First-principles data

Within HSE06 hybrid DFT, As vacancy close to the In₀.₅Ga₀.₅As(110)/Al₂O₃ interface (IF 1, upper (110) In₀.₅Ga₀.₅As face against Al₂O₃, depth 3.1 Å in In₀.₅Ga₀.₅As, NN: 2 Ga, 2 In) (remark: one site in one model; includes a wider rearrangement of the stack; not converged with the cell's size; this method missed its lab check) is found to have a defect transition level (+1/0) above EV of In₀.₅Ga₀.₅As of 0.44 eV, an E_CBM(In₀.₅Ga₀.₅As) − ε(+1/0) of 0.08 eV, a +1/0 CTL referenced to the VBM of amorphous Al₂O₃ of 4.51 eV, a separation between the amorphous Al₂O₃ conduction-band edge and the +1/0 trap level, EC − Et of 0.93 eV, a defect transition level (0/-1) above EV of In₀.₅Ga₀.₅As of 0.52 eV and an E_CBM(In₀.₅Ga₀.₅As) − ε(0/-1) of 0.00 eV.